DFT results

At the GGA-PBEsol level, ScSb2InO6 (R3) shows a ΔEf of -1.9 eV per atom. According to HSE, MgTiGa2 (P4/mmm) has a ΔEf of -0.3 eV per atom. At the r2SCAN+rVV10 level, NiGa2S4 (No. 12) shows a ΔEf of -0.8 eV per atom. According to r²SCAN, LiAlSe2 (No. 122) has a ΔEf of -1.3 eV per atom. At the BEEF-vdW level, Sc3GaSe4Te2 (No. 5) shows a ΔEf of -1.2 eV per atom. At the LDA level, RuPt (No. 164) shows a ΔEf of 0.0 eV per atom. At the r2SCAN+D3(BJ)-ATM level, In2ZnGeN4 (No. 82) shows a ΔEf of -0.2 eV per atom. At the r²SCAN level, LaPd (No. 63) shows a ΔEf of -0.9 eV per atom. As measured, LaPd (Cmcm) has a formation enthalpy of -150 kJ/mol, or -0.79 eV/atom (298 K, high temperature calorimetry). At the r²SCAN level, ZrWO4 (No. 7) shows a ΔEf of -2.7 eV per atom. According to r2SCAN+rVV10, Lu2YBiO6 (R3) has a ΔEf of -3.2 eV per atom. At the r²SCAN level, Mg3ZnO4 (No. 215) shows a ΔEf of -2.6 eV per atom. According to HSE, Rh2PtSn (P4/mmm) has a ΔEf of -0.5 eV per atom.